Relaxed structures from a DFT study of these cases:
- solid Mg(C14H29N2Si)2 (C14H29N2Si has SMILES C[Si](C)(CN1CCCCC1)[N-]C1CCCCC1); molecular crystal
- gaseous Mg(C14H29N2Si)2 (C14H29N2Si has SMILES C[Si](C)(CN1CCCCC1)[N-]C1CCCCC1)

They can include metastable forms, forms that only their symmetry keeps from distorting, and reference structures, such as a clean host or a free molecule. Many lattices were held, and may come from another functional.

The crystal (Mg(C14H29N2Si)2), relaxed in rev-vdW-DF2 with the lattice free:
{"group": "P2/c", "cell": {"a": 15.383, "b": 10.099, "c": 22.771, "beta": 119.92}, "sites": [["C", "4g", 0.0055, 0.3203, 0.6641], ["C", "4g", 0.0272, 0.1324, 0.0642], ["C", "4g", 0.03, 0.4315, 0.3519], ["C", "4g", 0.0332, 0.304, 0.9119], ["C", "4g", 0.0476, 0.4597, 0.688], ["C", "4g", 0.07, 0.4509, 0.4282], ["C", "4g", 0.1121, 0.4097, 0.9523], ["C", "4g", 0.1159, 0.0587, 0.2101], ["C", "4g", 0.1486, 0.0399, 0.8164], ["C", "4g", 0.1765, 0.0208, 0.8901], ["C", "4g", 0.2013, 0.2913, 0.1621], ["C", "4g", 0.2236, 0.1719, 0.316], ["C", "4g", 0.227, 0.2026, 0.5822], ["C", "4g", 0.2483, 0.3347, 0.6196], ["C", "4g", 0.2515, 0.1971, 0.3893], ["C", "4g", 0.2696, 0.0665, 0.4276], ["C", "4g", 0.2805, 0.3122, 0.694], ["C", "4g", 0.3194, 0.1138, 0.6179], ["C", "4g", 0.3216, 0.4292, 0.857], ["C", "4g", 0.3531, 0.099, 0.6928], ["C", "4g", 0.3742, 0.262, 0.0467], ["C", "4g", 0.3951, 0.2018, 0.7998], ["C", "4g", 0.4129, 0.4034, 0.0697], ["C", "4g", 0.457, 0.1595, 0.0852], ["C", "4g", 0.4594, 0.316, 0.3159], ["C", "4g", 0.46, 0.4228, 0.1467], ["C", "4g", 0.4905, 0.2787, 0.5535], ["C", "4g", 0.4992, 0.1755, 0.3383], ["H", "4g", 0.0078, 0.4333, 0.4388], ["H", "4g", 0.0103, 0.2077, 0.025], ["H", "4g", 0.0305, 0.3151, 0.5787], ["H", "4g", 0.0424, 0.0766, 0.4508], ["H", "4g", 0.0528, 0.0122, 0.6858], ["H", "4g", 0.0573, 0.3036, 0.8259], ["H", "4g", 0.063, 0.2449, 0.6936], ["H", "4g", 0.0637, 0.2037, 0.9293], ["H", "4g", 0.0744, 0.4721, 0.7426], ["H", "4g", 0.0797, 0.0993, 0.7887], ["H", "4g", 0.0816, 0.0628, 0.0628], ["H", "4g", 0.0953, 0.4505, 0.3442], ["H", "4g", 0.1134, 0.4753, 0.6813], ["H", "4g", 0.1135, 0.0262, 0.3924], ["H", "4g", 0.1275, 0.375, 0.4567], ["H", "4g", 0.1397, 0.3988, 0.0071], ["H", "4g", 0.1623, 0.1536, 0.5818], ["H", "4g", 0.178, 0.3949, 0.9456], ["H", "4g", 0.1814, 0.3991, 0.5967], ["H", "4g", 0.1821, 0.0057, 0.2143], ["H", "4g", 0.1822, 0.3626, 0.1206], ["H", "4g", 0.1888, 0.119, 0.9142], ["H", "4g", 0.1899, 0.2517, 0.3903], ["H", "4g", 0.2059, 0.2177, 0.5288], ["H", "4g", 0.2083, 0.2659, 0.2879], ["H", "4g", 0.2093, 0.096, 0.8143], ["H", "4g", 0.2188, 0.264, 0.6982], ["H", "4g", 0.2448, 0.345, 0.2103], ["H", "4g", 0.2515, 0.2166, 0.159], ["H", "4g", 0.269, 0.4766, 0.8084], ["H", "4g", 0.2796, 0.352, 0.8671], ["H", "4g", 0.287, 0.0839, 0.4801], ["H", "4g", 0.2872, 0.1228, 0.3143], ["H", "4g", 0.2946, 0.0444, 0.6981], ["H", "4g", 0.2976, 0.4071, 0.7216], ["H", "4g", 0.3041, 0.0141, 0.5949], ["H", "4g", 0.3086, 0.3875, 0.6162], ["H", "4g", 0.3109, 0.2423, 0.0557], ["H", "4g", 0.3187, 0.2607, 0.4132], ["H", "4g", 0.3299, 0.1522, 0.799], ["H", "4g", 0.3356, 0.0154, 0.4306], ["H", "4g", 0.3439, 0.2524, 0.9915], ["H", "4g", 0.3441, 0.4955, 0.3973], ["H", "4g", 0.3522, 0.4766, 0.0427], ["H", "4g", 0.3809, 0.1567, 0.6123], ["H", "4g", 0.397, 0.3348, 0.3259], ["H", "4g", 0.3989, 0.4029, 0.1585], ["H", "4g", 0.4145, 0.2493, 0.5416], ["H", "4g", 0.4223, 0.0397, 0.7191], ["H", "4g", 0.4282, 0.0582, 0.0686], ["H", "4g", 0.4283, 0.3283, 0.2608], ["H", "4g", 0.439, 0.1024, 0.3103], ["H", "4g", 0.4415, 0.1554, 0.1747], ["H", "4g", 0.4567, 0.1285, 0.8218], ["H", "4g", 0.471, 0.4254, 0.0557], ["H", "4g", 0.4715, 0.1898, 0.9515], ["H", "4g", 0.4825, 0.1741, 0.4271], ["H", "4g", 0.4825, 0.3497, 0.5143], ["Mg", "2e", 0, 0.2148, 0.25], ["Mg", "2f", 0.5, 0.358, 0.75], ["N", "4g", 0.0088, 0.2989, 0.1728], ["N", "4g", 0.1329, 0.0869, 0.2793], ["N", "4g", 0.3717, 0.2274, 0.7289], ["N", "4g", 0.4996, 0.4442, 0.6702], ["Si", "4g", 0.0828, 0.2098, 0.1514], ["Si", "4g", 0.4361, 0.3535, 0.8586]]}

A free molecule (28 C, 58 H, 1 Mg, 4 N and 2 Si atoms), relaxed in rev-vdW-DF2:
93
pbc="F F F"
H -2.992 4.447 -2.177
H -3.087 3.836 -3.839
H 3.643 0.326 -4.482
H 3.894 2.08 -4.415
H -3.581 1.544 -3.002
H -4.752 2.693 -2.334
H -0.697 4.034 -3.057
H -1.123 2.361 -3.446
H 4.064 1.993 -1.932
H 5.24 0.882 -2.654
H 1.452 1.499 -4.663
H 1.769 2.371 -3.156
H 4.401 -0.557 2.675
H 3.636 0.298 4.03
H -4.74 -1.931 0.797
H -4.08 -3.554 0.514
H -3.914 1.129 -0.553
H -3.455 2.805 -0.197
H 0.127 2.447 -1.277
H -1.061 3.583 -0.618
H 4.04 -0.208 -0.732
H 3.695 -1.045 -2.257
H 0.264 0.417 -2.719
H 1.457 -0.683 -3.429
H 3.492 1.725 1.985
H 2.752 0.379 1.084
H 2.81 -2.054 3.99
H 2.343 -1.877 2.286
H -3.545 -2.108 -1.451
H -2.822 -0.891 -0.371
H -3.476 -2.828 2.821
H -2.78 -1.325 2.181
H -1.668 0.747 -1.579
H 1.918 1.09 -0.983
H 1.535 1.836 3.514
H 1.018 1.993 1.811
H 0.36 -1.634 3.791
H 1.169 -0.313 4.667
H -1.798 -3.763 -0.826
H -1.054 -2.259 -1.44
H -0.992 -3.002 2.677
H -1.782 -4.182 1.604
H -0.353 3.843 1.953
H -1.525 3.867 3.298
H -2.061 4.219 1.643
H -4.247 2.308 2.09
H -3.993 0.58 2.415
H -3.64 1.789 3.676
H 0.452 -3.121 -2.96
H 1.438 -4.502 -2.411
H 2.212 -3.109 -3.192
H 4.138 -3.109 -0.973
H 3.287 -4.377 -0.066
H 3.686 -2.829 0.723
H -0.613 1.234 4.171
H -1.402 -0.197 3.495
H 0.183 -4.383 0.223
H 0.918 -3.353 1.459
N -1.38 1.054 0.48
N 1.398 -0.922 -0.665
C -2.809 3.556 -2.808
C 3.462 1.227 -3.865
C -3.688 2.404 -2.312
C -1.325 3.185 -2.735
C 4.159 1.054 -2.512
C 1.952 1.415 -3.683
C 3.436 -0.181 3.052
C -3.801 -2.497 0.684
C -3.283 1.965 -0.901
C -0.936 2.738 -1.321
C 3.538 -0.094 -1.71
C 1.346 0.266 -2.87
C 2.841 0.841 2.083
C 2.447 -1.332 3.24
C -2.996 -1.972 -0.504
C -2.955 -2.39 1.954
C -1.799 1.561 -0.825
C 2.026 0.103 -1.496
C 1.461 1.299 2.542
C 1.083 -0.81 3.675
C -1.649 -2.68 -0.614
C -1.616 -3.095 1.773
C -1.384 3.584 2.24
C -3.582 1.587 2.592
C 1.409 -3.402 -2.494
C 3.351 -3.285 -0.222
C -0.786 0.679 3.222
C 0.425 -3.325 0.47
N 0.513 0.161 2.707
N -0.84 -2.552 0.63
Mg -0.062 -0.454 0.633
Si -1.794 1.749 1.976
Si 1.679 -2.594 -0.798
